- InIrLa (P-62m, #189): r²SCAN elastic constant (C11) 136 GPa, elastic constant (C12) 78.3 GPa, elastic constant (C13) 87.6 GPa, elastic constant (C33) 141 GPa, elastic constant (C44) 41.9 GPa
- Be<sub>13</sub>Mg (Fm-3c, #226): r²SCAN elastic constant (C11) 308 GPa, elastic constant (C12) -0.7 GPa, elastic constant (C44) 83.0 GPa
- W3Ru3Ir2 (Pmmm): r²SCAN elastic constant (C11) 535 GPa, elastic constant (C12) 261 GPa, elastic constant (C13) 254 GPa, elastic constant (C22) 505 GPa, elastic constant (C23) 272 GPa, elastic constant (C33) 503 GPa
- MoScSr<sub>2</sub>O<sub>6</sub> (C2/m, #12): r²SCAN+U elastic constant (C46) 17.8 GPa
- Y3Se2S2 (C2/m): r²SCAN+rVV10 elastic constant (C11) 95.8 GPa, elastic constant (C12) 40.6 GPa, elastic constant (C13) 36.6 GPa, elastic constant (C22) 127 GPa, elastic constant (C23) 21.1 GPa, elastic constant (C33) 125 GPa
- Bi<sub>3</sub>SbSe<sub>3</sub> (P2<sub>1</sub>/m, #11): r²SCAN+rVV10 elastic constant (C11) 37.6 GPa, elastic constant (C12) 26.9 GPa, elastic constant (C13) 1.6 GPa, elastic constant (C22) 82.5 GPa, elastic constant (C23) 6.2 GPa, elastic constant (C33) 88.9 GPa
- Sn<sub>3</sub>TaTi<sub>12</sub> (Pmmm, #47): r²SCAN elastic constant (C11) 210 GPa, elastic constant (C12) 65.7 GPa, elastic constant (C13) 82.9 GPa, elastic constant (C22) 212 GPa, elastic constant (C23) 70.6 GPa, elastic constant (C33) 183 GPa
- 6H-BaRuO3 (P63/mmc): r²SCAN elastic constant (C11) 246 GPa, elastic constant (C12) 95.9 GPa, elastic constant (C13) 99.0 GPa, elastic constant (C33) 239 GPa, elastic constant (C44) 47.0 GPa
- SnNa<sub>2</sub>Se<sub>3</sub> (P2<sub>1</sub>/c, #14): r²SCAN+rVV10 elastic constant (C46) 1.4 GPa
- InZn<sub>9</sub>Ag<sub>2</sub> (R-3m, #166): r²SCAN elastic constant (C11) 111 GPa, elastic constant (C12) 83.4 GPa, elastic constant (C13) 57.0 GPa, elastic constant (C33) 139 GPa, elastic constant (C44) 12.3 GPa, elastic constant (C14) 1.3 GPa
- BaCuSe<sub>2</sub>O<sub>8</sub> (P-1, #2): r²SCAN elastic constant (C11) 134 GPa, elastic constant (C12) 38.2 GPa, elastic constant (C13) 40.5 GPa, elastic constant (C22) 85.6 GPa, elastic constant (C23) 31.1 GPa, elastic constant (C33) 59.1 GPa
- CrCaF<sub>5</sub> (C2/c, #15): r²SCAN+U elastic constant (C11) 194 GPa, elastic constant (C12) 19.2 GPa, elastic constant (C13) 61.5 GPa, elastic constant (C22) 148 GPa, elastic constant (C23) 50.9 GPa, elastic constant (C33) 132 GPa